At the HSE06 (relaxed in HSE06) level, an O-O dimer formed by self-trapped holes (peroxide, defect charge +2) in a-InGaZnO$_{4}$ at a reduced mass density of 5.24 g/cm³ (within a few Å of a VBM O site, initial bond lengths: O–Ga 1.81 Å, O–Zn 1.93 and 1.95 Å) (remark: a learned potential made the glass; not checked against measurements, and a related check on crystals missed; one site in one model) shows a correlation energy U of -0.48 eV.